{"compound": "gaseous PbBr3", "system": "name: lead tribromide", "method": "B2GP-PLYP-D3(BJ)//ωB97X-D3(BJ)", "remark": "not checked against measurements", "vertical ionization energy [eV]": 9.35, "adiabatic ionization energy (the cation is rearranged) [eV]": 8.38, "vertical electron affinity [eV]": 4.05, "adiabatic electron affinity [eV]": 4.61, "anion vertical detachment energy [eV]": 4.79}
{"compound": "ruthenium", "space_group": "P6_3/mmc, No. 194", "system": "chromium solute on a ruthenium site at an edge ⟨a⟩ dislocation on the basal plane, Burgers vector 1/3⟨11-20⟩, line along ⟨1-100⟩, glide plane (0001), one defect per 9.3 Å of line", "method": "RPBE on PBEsol geometries", "remark": "the same calculation in r2SCAN missed its lab check in other metals", "binding energy to the dislocation (positive if they attract) [eV]": 0.34}
{"compound": "interstitial metal atom, Y, in organosilicate low-k dielectric (SiCOH) with [CH3]/[Si] = 2/3", "system": "Fermi level at mid-gap", "method": "r²SCAN", "remark": "not checked against measurements; the glass is a bond-switching model; a higher charge may be more stable", "most stable charge state [e]": 1}
{"compound": "In-doped wurtzite Al0.67Sc0.33N with In on 2.08% of cation sites", "system": "stress-free, one quasi-random Al31Sc16InN48 cell, single domain", "method": "PBEsol", "remark": "not checked against measurements", "elastic constant C11 [GPa]": 292, "elastic constant C12 [GPa]": 147, "elastic constant C13 [GPa]": 132, "elastic constant C33 [GPa]": 186, "elastic constant C44 [GPa]": 95}
{"compound": "the reaction IrCl3* + SiH3* → IrCl2* + SiH3Cl* on Ir(111)", "method": "optB88-vdW//rev-vdW-DF2", "remark": "this method puts whole depositions too far uphill; a bond is so stretched that an adsorbate may be little more than its pieces", "reaction energy (each species adsorbed separately) [eV]": 0.52}
{"compound": "+2 charge state of the peroxide created when holes self-trap in amorphous 1:1:4 In-Ga-Zn oxide", "system": "on atoms within a few Å of an O site at the top of the valence band, originally bonded to Zn at 1.90 Å, Zn at 2.00 Å, Zn at 2.04 Å, Zn at 2.05 Å, Fermi level at the conduction band minimum, against the perfect film", "method": "DD-PBE0", "remark": "a learned potential made the glass; not checked against measurements, and a related check on crystals missed; one site in one model; includes a lasting rearrangement of the glass", "formation energy (charge +2) [eV]": 4.02}
{"compound": "molybdenum", "space_group": "Im-3m, No. 229", "system": "free-standing (100) slab, 1.1 nm thick,, 7 atomic layers, with 10.1 Cl atoms/nm² adsorbed in an ordered layer on the top face, 300 K, current along [001]", "method": "RPBE on rescaled r²SCAN geometries", "remark": "not checked against measurements; the adsorbed atoms are so close that they probably repel and overlap; for the clean film: functionals differ widely on its moments", "ratio to the clean film's ballistic conductance (along the same crystal direction)": 0.838}
{"compound": "LaPd2Ga", "space_group": "Pnma, No. 62", "system": "r2SCAN structure, axes c < b < a", "method": "HSE06 + Boltzmann transport with a constant mean free path", "remark": "the same calculation in r2SCAN missed its lab check", "apparent carrier density from the size of the mean Hall coefficient at 295 K [×10²² cm⁻³]": 4.97, "Hall mobility at 295 K per nm of mean free path [cm²/(V s)]": 0.519}
{"compound": "bond breaking in a free BS molecule to give neutral B and S atoms", "method": "B2GP-PLYP-D3(BJ)//ωB97X-D3(BJ)", "remark": "not checked against measurements", "bond dissociation energy at 0 K [eV]": 5.73}
{"compound": "bond scission step C2H2* → CHC* + H* on the Al/Ni-terminated (110) facet of NiAl at an initial coverage of 3.2 I* per nm²", "system": "0.94 nm² cell", "method": "harmonic transition-state theory on rev-vdW-DF2", "remark": "this method missed its lab check on clean surfaces' barriers; the barrier may be too high, as the path starts above the reactants' lowest state; any barrier to entering the layer is left out", "log10 of the reaction probability per collision from the gas (300 °C, if the layer doesn't block it)": 0.0}
{"compound": "amorphous SiO2 with 4.1 OH per 100 Å² of surface", "system": "reaction AsH3 → AsH2* + H* (with the H going to the surface's O, opening one of the surface's Si-O bonds), 1.45 nm² cell, gas at 10 Pa", "method": "transition-state theory on HSE06-D3(BJ)//r²SCAN+rVV10", "remark": "r2SCAN+rVV10 missed its lab check on sticking probabilities; one patch of a glass that a learned potential made; the product can fall back, so it assumes a further step that takes 1 s; the slab has a lower form", "log10 of the net rate per site in s⁻¹, ignoring competing reactions (150 °C)": -19.5, "log10 of the net rate per site in s⁻¹, ignoring competing reactions (250 °C)": -17.6, "log10 of the net rate per site in s⁻¹, ignoring competing reactions (350 °C)": -16.5, "log10 of the net rate per site in s⁻¹, ignoring competing reactions (450 °C)": -15.7}
{"compound": "initially bare m-ZrO2(-111) at an oxygen replacement density of 5.3 nm⁻², with 2 F taking the place of each O", "system": "1.33 nm² cell", "method": "HSE06//r²SCAN+rVV10", "shift of the vacuum level from the unmodified surface (against the potential deep in the slab) [eV]": 1.98}
{"compound": "amorphous Al2O3 with 7.2×10¹⁴ F atoms/cm²", "system": "reaction Al(CO)2* + 3 F* → Al vacancy + AlF3(CO)2(g) at a top Al atom (originally bonded to 2 O and 2 F), 1.11 nm² cell", "method": "rev-vdW-DF2//r²SCAN+rVV10", "remark": "not checked against measurements; a state may be metastable; one patch of a glass that a learned potential made; the surface is metastable, as it has a lower form", "desorption energy of the etch product [eV]": 1.37}
{"compound": "strained SiO2 etching by HF2⁻(aq) (ring cluster SiF2O(SiH2O)2, Si-O bond broken at SiF2-O)", "system": "3 further explicit waters, etchant at 1 mol/L, associative path", "method": "LC-ωPBE-D3(BJ)/SMD//B3LYP-D4", "remark": "this method missed its lab check", "Gibbs energy of the reactant complex relative to the separated reactants (25 °C) [kJ/mol]": 21.9, "Gibbs energy of the first transition state relative to the separated reactants (Si-F forms, 25 °C) [kJ/mol]": 25.8, "Gibbs energy of the first intermediate relative to the separated reactants (adduct, 25 °C) [kJ/mol]": 10.5, "Gibbs energy of the second transition state relative to the separated reactants (Si-O forms and H transfer, 25 °C) [kJ/mol]": 22.9, "Gibbs energy of the second intermediate relative to the separated reactants (adduct, 25 °C) [kJ/mol]": 4.2, "Gibbs energy of the third transition state relative to the separated reactants (2 H transfers, 25 °C) [kJ/mol]": 13.3}
{"compound": "SiH2 on the (211) surface of rhodium", "method": "rev-vdW-DF2", "remark": "some starts fell apart, so it may be short-lived", "shortest bond from adsorbate Si to surface Rh [Å]": 2.28, "shortest bond from adsorbate H to surface Rh [Å]": 1.70, "Si-H bond length within the adsorbate [Å]": 1.76}
{"compound": "4H-silicon carbide", "system": "carbon–phosphorus complex (C_{i}–P_{Si}), 4H polytype, charge 0, spin 1/2, on the hexagonal site of Si, about Cs symmetry, nucleus: Si with 4 C at 1.83 to 1.89 Å, 3.62 Å from the atom with the most spin, mean of 2 alike", "method": "HSE06", "remark": "the isotropic part lacks core polarization", "isotropic ²⁹Si hyperfine coupling a [MHz]": -13.0, "axial ²⁹Si hyperfine coupling b (A∥ = a + 2b) [MHz]": -0.97}
{"compound": "gas-phase reaction Pt(CO)3(CNMe) → Pt(CO)3 + CNMe", "system": "CNMe: methyl isocyanide", "method": "ωB97M-V//PBE0-D3(BJ)", "remark": "not checked against measurements", "bond dissociation enthalpy at 298 K [kJ/mol]": 62.6, "Gibbs energy of reaction at 298 K and 1 bar [kJ/mol]": 21, "Gibbs energy of reaction at 500 K and 1 bar [kJ/mol]": -10, "Gibbs energy of reaction at 700 K and 1 bar [kJ/mol]": -40}
{"compound": "Ca-substituted polar orthorhombic ZrO2 with Ca on 3.12% of cation sites and 1.56% of the O sites vacant to compensate it", "system": "(111) film at -1% biaxial strain, one quasi-random Zr31CaO63 cell", "method": "r²SCAN+rVV10", "effective coordination number of Ca": 6.0, "mean bond length of Ca [Å]": 2.293, "effective coordination number of Zr": 6.7, "mean bond length of Zr [Å]": 2.137, "effective coordination number of O": 3.4, "mean bond length of O [Å]": 2.138}
{"compound": "amorphous Ga-Zn mixed oxide with a molar Ga-to-Zn ratio of 5:1", "system": "metal with a share of the trapped electrons at interstitial H (charge -1; with two electrons trapped on metals)", "method": "LAK ΔSCF on r²SCAN geometries", "remark": "not checked against measurements; a learned potential made the glass; some sites may ionize in a larger cell; some sites include a lasting rearrangement of the glass; most sites are probably less stable than at charge +1", "scatter (1σ) of the core-level Ga 2p binding-energy shift (over 12 sites where that is Ga) [eV]": 0.33}
{"compound": "Pca2₁ HfO2:N (3.12% anion-site substitution, 1.56% of O sites vacant for charge compensation)", "system": "stress-free, Hf32O61N2 cell, uniform polarization reversal through the tetragonal structure", "method": "HSE06 on r²SCAN+rVV10 geometries", "calculated band gap (at the transition state) [eV]": 5.05}
{"compound": "layered hexagonal GaN doped with 16.7 cat% Lu, held flat", "system": "stress-free, one quasi-random Ga40Lu8N48 cell", "method": "HSE06 on r²SCAN+rVV10 geometries", "remark": "not checked against measurements", "highest filled level relative to the wurtzite phase's (aligned at the anions) [eV]": 0.76, "lowest empty level relative to the wurtzite phase's (aligned at the anions) [eV]": -0.09}
{"compound": "gaseous CuF", "system": "name: copper monofluoride", "method": "ωB97M-V//ωB97X-D3(BJ)", "change in the cation's energy on relaxing from the neutral's geometry [eV]": -0.11, "change in the anion's energy on relaxing from the neutral's geometry [eV]": -0.03}
{"compound": "gas-phase reaction Al(N(CH3)2)2(MeCp) → Al(cyclo[C(CH2)CHCHCHCH])(N(CH3)2) + HN(CH3)2", "method": "r²SCAN+rVV10//PBE0-D3(BJ)", "remark": "not checked against measurements", "reaction enthalpy at 298 K [kJ/mol]": 227.4}
{"compound": "gaseous IrOF3", "system": "name: trifluorooxoiridium", "method": "B2GP-PLYP-D3(BJ)//ωB97X-D3(BJ)", "remark": "not checked against measurements", "adiabatic ionization energy [eV]": 11.63, "vertical electron affinity [eV]": 3.11}
{"compound": "In-Ga-Zn oxide (amorphous, 1:3:6 metal atomic ratio)", "system": "Zn atom (bonded to 4 O; to 5 O without the defect; 2.38 Å from the defect) at an O vacancy holding two H (charge +2; as one H on metal and a hydroxyl; the missing O was bonded to 1 Ga and 3 Zn; nearest metals Ga at 1.7 Å, Zn at 2.0 Å, Zn at 2.1 Å, Zn at 2.4 Å and Ga at 3.3 Å)", "method": "r²SCAN", "remark": "such values missed their lab check; a learned potential made the glass; includes a lasting rearrangement of the glass", "quadrupole coupling C_Q of ⁶⁷Zn [MHz]": -14.9, "field-gradient asymmetry η": 0.27}
{"compound": "alpha-AlF3(11-20)", "system": "ligand transfer F* + Al(CH3)3 → CH3* + AlF(CH3)2, which hands CH3 to a top Al atom (originally bonded to 5 F), 1.39 nm² cell", "method": "r²SCAN+rVV10", "length of the new C-Al bond in the product [Å]": 1.93}
{"compound": "SiF_ads + H_ads -> HF_ads + Si_ads on Mo5Si3(110) (Si-terminated)", "method": "optB88-vdW//rev-vdW-DF2", "remark": "not checked against measurements", "reaction energy (each species adsorbed separately) [eV]": 2.07}
{"compound": "MgCl2(10-14)", "system": "reaction Mg(Me2amd)* + Cl* → Mg vacancy + MgCl(Me2amd)(g) (Me2amd = N,N'-dimethylacetamidinate) at a top Mg atom (originally bonded to 5 Cl), 1.56 nm² cell", "method": "ωB97M-V//r²SCAN+rVV10", "remark": "not checked against measurements", "desorption energy of the etch product [eV]": 3.19}
{"compound": "gas-phase reaction AlMe2(NHiPr) → AlMe2 + NHiPr", "method": "a collision-limit estimate on PBE0-D3(BJ)", "remark": "not checked against measurements", "log10 of an upper bound on the high-pressure rate constant in s⁻¹ (200 °C)": -25.4, "log10 of an upper bound on the high-pressure rate constant in s⁻¹ (300 °C)": -17.5, "log10 of an upper bound on the high-pressure rate constant in s⁻¹ (400 °C)": -11.9}
{"compound": "reaction of aqueous HF with Si(SiH3)F2-H (a cluster model of silicon) that breaks the Si-H bond", "system": "3 further explicit waters, etchant at 1 mol/L, associative path", "method": "DLPNO-CCSD(T)/CBS//B3LYP-D4 plus ωB97M-V/SMD solvation", "remark": "this method missed its lab check", "Gibbs energy barrier at 25 °C (largest rise from the reactants or any minimum reached first) [kJ/mol]": 58.6, "log10 of the Eyring rate per bond in s⁻¹ (25 °C, 1 mol/L of etchant)": 2.5}
{"compound": "beta-Ga2O3 (C2/m) containing 3.2×10²¹ titanium atoms per cubic centimeter in place of 8.33% of its gallium atoms", "system": "periodic array of neutral dopants, site beside 6 O, at the undoped r2SCAN lattice, no spin-orbit coupling", "method": "r²SCAN", "remark": "not checked against measurements; dopant states pin the Fermi level, so the carrier count is an estimate", "shift of the valence band edge on doping (aligned at the host's cores) [eV]": -0.049, "spectral weight kept by the valence band edge [%]": 98, "share of the valence band edge on Ti [%]": 0.2, "spin splitting of the valence band edge (minority minus majority) [eV]": -0.003, "shift of the conduction band edge on doping (aligned at the host's cores) [eV]": 0.217, "spectral weight kept by the conduction band edge [%]": 66}
{"compound": "Mo_2 supported on β-Si3N4 (10-10) with 4.5 NH2 per nm² and 4.5 NH per nm²", "system": "lowest form found, unreacted with the surface", "method": "rev-vdW-DF2", "remark": "the same calculation in r2SCAN+rVV10 missed its lab check; may include a change of the surface itself", "energy per atom relative to the bulk metal [eV]": 3.68, "binding energy per atom against free atoms (positive if bound) [eV]": 3.08}